EuHfSbO₆ (P312, trigonal) | r²SCAN | energy of formation: -2.74 eV/atom
B₈O₉S₃ (P1, triclinic) | GGA-PBE | energy of formation: -1.89 eV/atom
(NH₄)₂(Br₃)Br (P222₁, orthorhombic) | r2SCAN+rVV10 | energy of formation: -0.50 eV/atom
CrV₂O₅ (Cc, monoclinic) | r²SCAN | energy of formation: -2.59 eV/atom